{"formula": "Fe2NiRhGe8", "sg": "Immm", "xc": "SevenNet-l3i5 (machine-learned potential)", "lowest optical phonon at the zone centre (negative if imaginary) [cm⁻¹]": -33.63}
{"formula": "BiAuCa", "sg": "P6₃/mmc", "xc": "PBEsol", "lowest optical phonon at the zone centre (negative if imaginary) [cm⁻¹]": -60.72}
{"formula": "Zr5Al2C3", "sg": "R-3m", "xc": "MACE-MPA-0 (machine-learned potential)", "lowest optical phonon at the zone centre (negative if imaginary) [cm⁻¹]": 63.82}
{"formula": "Nb2MoSiGe5", "sg": "C2", "xc": "PET-MAD-S 1.6 (machine-learned potential)", "lowest optical phonon at the zone centre (negative if imaginary) [cm⁻¹]": 125.1}
{"formula": "Pd₂Fe₅Mn", "sg": "I4/mmm", "xc": "PET-OMat-S (machine-learned potential)", "lowest optical phonon at the zone centre (negative if imaginary) [cm⁻¹]": 61.84}
{"formula": "NiMn₇N₂", "sg": "P4/mmm", "xc": "MACE-MPA-0 (machine-learned potential)", "lowest optical phonon at the zone centre (negative if imaginary) [cm⁻¹]": 98.05}
{"formula": "Np", "sg": "P4/nmm", "xc": "SOGGA11", "lowest optical phonon at the zone centre (negative if imaginary) [cm⁻¹]": 84.97}
{"formula": "W3MoO12", "sg": "Pmm2", "xc": "SevenNet-l3i5 (machine-learned potential)", "lowest optical phonon at the zone centre (negative if imaginary) [cm⁻¹]": -60.90}